First-principles data

According to PBEsol ΔSCF on r²SCAN+rVV10 geometries, a Ru atom (bonded to 10 C) of intact adsorbed Ru(EtCp)2 on Ru(0001), with a quarter layer of O in hcp hollows (2×2) (coverage 0.99 per nm²) (remark: its lab check passed, but had no case like this; less sure for a transition metal in a compound) has a BE(Ru 3d5/2) relative to the Fermi edge with single-line experimental calibration of 280.00 eV and a Ru 3d5/2 relative binding energy (substrate line set to zero) of 0.01 eV.
According to PBEsol ΔSCF on r²SCAN+rVV10 geometries, a surface Ru atom (bonded to 6 Al and 4 Ru, and to 2 F of the adsorbate; 0.1 Å above the adsorbate-free surface's top heavy atom) beside reacted CF3 (split into CF (on Ru) and 2 × F (on Al and Ru)) on clean RuAl(110) surface (coverage 1.00 per nm²) (remark: its lab check passed, but had no case like this; its calibration, in a metal, may not carry over; other products may be lower) has a BE(Ru 3d5/2) relative to the Fermi edge with single-line experimental calibration of 278.60 eV.
According to PBEsol ΔSCF on r²SCAN+rVV10 geometries, a Ru atom (in C5H5Ru; bonded to 5 C, and to 3 Rh of the surface) of the adsorbed product of the step RuCp2 → Ru(C5H5)* + C5H5* on Rh(111) (clean surface) (coverage 1.01 per nm²) (remark: its lab check passed, but had no case like this; its calibration, in a metal, may not carry over; the product may have lower forms; less sure for a transition metal in a compound) has a BE(Ru 3d5/2) relative to the Fermi edge with single-line experimental calibration of 279.67 eV.